Simulation summary

crystal; symmetry; system; theory; remark; result
Ni3Pt; #65; neutral Ni vacancy (V_Ni) (site 2 of 3), 32 atoms/cell; GGA-PBEsol; -; "density of states within about 0.4 eV of the Fermi energy 1.511 states/eV per atom; spin polarization near the Fermi level -50.12 %; net spin magnetic moment per cell 18.33 Bohr magnetons; maximum atom-resolved spin moment 0.736 Bohr magnetons"
Mo8Pt3W; #10; neutral Pt antisite on the Mo site (Pt_Mo) (site 4 of 5), 24 atoms/cell; r²SCAN; -; density of states within about 0.4 eV of the Fermi energy 0.759 states/eV per atom
In2NiY; #63; Mn at the Ni position (Mn_Ni), substitution level 1/8; r²SCAN; -; "density of states within about 0.4 eV of the Fermi energy 0.447 states/eV per atom; spin polarization near the Fermi level -7.65 %; net spin magnetic moment per cell 3.35 Bohr magnetons; maximum atom-resolved spin moment 3.892 Bohr magnetons"
V-phase AlSc2Si2; -; -; r2SCAN+rVV10; -; density of states within about 0.4 eV of the Fermi energy 0.349 states/eV per atom
Cu7NiZn4; #2; Fe at the Cu position (Fe_Cu) (next to 7 Cu, 2 Ni and 3 Zn), substitution level 1/14; HSE12s; -; "density of states within about 0.4 eV of the Fermi energy 0.217 states/eV per atom; spin polarization near the Fermi level -5.16 %; net spin magnetic moment per cell 5.333 Bohr magnetons; maximum atom-resolved spin moment 3.512 Bohr magnetons"
Ge3Ir4La2Rh; #115; -; rev-vdW-DF2; -; density of states within about 0.4 eV of the Fermi energy 0.591 states/eV per atom
Sc2HfP2; P4/mbm; Se substituting for P, 1 in 16; HSE; -; density of states within about 0.4 eV of the Fermi energy 0.541 states/eV per atom
MgRu2Sc3; #123; Ag at the Mg position (Ag_Mg), dopant: Ag, 25%; r2SCAN+SOC; -; density of states within about 0.4 eV of the Fermi energy 0.524 states/eV per atom
CrIr3; #221; In at the Cr position (In_Cr), substitution level 1/8; MS-PBEl; -; "density of states within about 0.4 eV of the Fermi energy 0.742 states/eV per atom; spin polarization near the Fermi level 23.25 %; net spin magnetic moment per cell 8.559 Bohr magnetons; maximum atom-resolved spin moment 2.249 Bohr magnetons"
AsIn6Sb5; #99; Cd at the In position (Cd_In) (next to 2 In and 8 Sb), substitution level 1/12; HSE03; -; density of states within about 0.4 eV of the Fermi energy 0.335 states/eV per atom
Nb4Sn3; #139; Al at the Sn position (Al_Sn) (14-fold site), substitution level 1/15; r²SCAN; -; density of states within about 0.4 eV of the Fermi energy 0.535 states/eV per atom
Ge5NbSi3Ti3; #3; neutral Ge vacancy (V_Ge) (next to 5 Ge, 2 Nb and 3 Ti), 36 atoms/cell; GGA-PBEsol; -; density of states within about 0.4 eV of the Fermi energy 0.412 states/eV per atom
Ag2BaBi2; #2; -; HSE; -; density of states within about 0.4 eV of the Fermi energy 0.257 states/eV per atom
Al5Ba5P; #187; -; HSE; -; density of states within about 0.4 eV of the Fermi energy 0.291 states/eV per atom
AlPd; #198; Ge at the Pd position (Ge_Pd), substitution level 1/16; r2SCAN+SOC; -; density of states within about 0.4 eV of the Fermi energy 0.204 states/eV per atom
CoCrRh2; #139; -; GGA-PBEsol; doubtful; "density of states within about 0.4 eV of the Fermi energy 1.252 states/eV per atom; spin polarization near the Fermi level -24.10 %; maximum atom-resolved spin moment 1.329 Bohr magnetons"
CaYSeS; R3m; neutral Y interstitial, 28-atom cell; HSE; -; density of states within about 0.4 eV of the Fermi energy 0.272 states/eV per atom
Al2CuPt; #225; -; r²SCAN; -; density of states within about 0.4 eV of the Fermi energy 0.202 states/eV per atom
Mo2N6TiZr3; #2; neutral Mo antisite on the Zr site (Mo_Zr) (site 2 of 2), 36 atoms/cell; HISS; -; density of states within about 0.4 eV of the Fermi energy 0.243 states/eV per atom
Ag6AuPd; #187; Zn at the Au position (Zn_Au), substitution level 1/6; HSE; -; density of states within about 0.4 eV of the Fermi energy 0.220 states/eV per atom
CaCu6Sb4; P3; neutral Cu vacancy (10-fold site), 33-atom cell; HSE; -; density of states within about 0.4 eV of the Fermi energy 0.308 states/eV per atom
Ru4Sc3Si; #123; neutral Ru antisite on the Si site (Ru_Si), 32 atoms/cell; GGA-PBEsol; -; density of states within about 0.4 eV of the Fermi energy 0.793 states/eV per atom
CoPdZr4; #124; neutral Zr antisite on the Pd site (Zr_Pd), 24 atoms/cell; optPBE-vdW; -; density of states within about 0.4 eV of the Fermi energy 1.233 states/eV per atom
Ge2Si3C3; Pm; B substituting for C (site 1 of 3), 1 in 12; HISS; -; density of states within about 0.4 eV of the Fermi energy 0.068 states/eV per atom